Computed values

AsBi3In4 (space group Pmm2, No. 25) was studied in HSE, where its formation energy equals -0.1 eV per atom.
Within N12, CsLu2O4Rb (space group P-6m2, No. 187) (remark: doubtful: it includes the strain energy of another functional's geometry) is found to have a formation energy of -2.6 eV per atom.
Within HSE, AgSn (space group Amm2) is found to have a formation energy of 0.1 eV per atom.
Within WC, AlTaW4 (space group Cmmm, No. 65) (remark: doubtful: it includes the strain energy of another functional's geometry) is found to have a formation energy of 0.0 eV per atom.
Within PET-OMat-S+D3(BJ) (machine-learned potential), Br5CsLi3Rb (space group Cm, No. 8) is found to have a formation energy of -1.9 eV per atom.
Within SevenNet-l3i5 (machine-learned potential), FeCo2InGa3 (space group C2/m) is found to have a formation energy of -0.1 eV per atom.
Within PET-OMAD-S+D3(BJ) (machine-learned potential), SSeSr (space group Cmcm, No. 63) is found to have a formation energy of -1.4 eV per atom.
Within r2SCAN+D3(BJ)-ATM, GaMg2Zr (space group I4/mmm, No. 139) is found to have a formation energy of -0.1 eV per atom.
Within r²SCAN, Rb2KCu3Cl6 (space group C2/m) is found to have a formation energy of -1.4 eV per atom.
AlLaSi2 (space group P-3m1, No. 164) was studied in SG4, where its formation energy equals -0.6 eV per atom.
Within HSE, BaCaCd2Zn2 (space group P-3m1, No. 164) is found to have a formation energy of -0.3 eV per atom.
Au4Rb4SSe2Te (space group Imm2, No. 44) was studied in GGA-PBEsol, where its formation energy equals -0.7 eV per atom.
Au2LiS4Sb (space group I-4, No. 82) was studied in GGA-PBEsol, where its formation energy equals -0.2 eV per atom.
Ru3CuAl4 (space group P4/mmm) was studied in PET-OMAD-S (machine-learned potential), where its formation energy equals -0.6 eV per atom.
Si6VW2 (space group C222, No. 21) was studied in r²SCAN, where its formation energy equals -0.3 eV per atom.
CaMgLaWO6 (space group Cm) was studied in GGA-PBEsol, where its formation energy equals -2.6 eV per atom.